CoSi2(110) slab with one Cl atom substituted at the Si site 3.8 Å below its Co/Si-terminated surface by rev-vdW-DF2 (remark: this method missed its lab check on pure metals) => substitution energy of Cl for Si (Cl referenced to gas-phase HCl minus ½ H2, Si to solid Si) 3.02 eV
GeH(SiH3)F-H + HF2⁻ (aqueous Ge-H cleavage, SiGe cluster model), 3 further explicit waters, etchant at 1 mol/L, associative path by ωB97M-V/SMD//B3LYP-D4 (remark: this method missed its lab check; no saddle was found, so a constrained structure stands in for it) => electronic energy of the first transition state (Ge-F bond formation) relative to the separated reactants -19.1 kJ/mol
a 2-atom Cu cluster on Si(100)-(2×1), with one OH and one H on each dimer, and every OH on the same side of the row, unreacted with the surface by r²SCAN+rVV10 (remark: this method missed its lab check; an atom lies within the surface) => energy of the heaped or upright form less the flat-lying form 0.28 eV
bare (110) face of tungsten, trimethylaluminium adsorbed on a full inhibitor layer of butanethiol (bound by BuSH → C4H9* + S* + ½ H2; 2.7 per nm²), 1.48 nm² cell by transition-state theory on r²SCAN+rVV10 (remark: not checked against measurements; with estimated vibrations) => kB T² d ln k_des/dT for molecular desorption at 250 °C 0.97 eV, base-10 logarithm of the Arrhenius A factor for non-dissociative desorption in s⁻¹ at 250 °C 19.3, log10 of the molecular desorption rate constant in s⁻¹ at 150 °C 7.7, log10 of the molecular desorption rate constant in s⁻¹ at 250 °C 9.9, log10 of the molecular desorption rate constant in s⁻¹ at 350 °C 11.4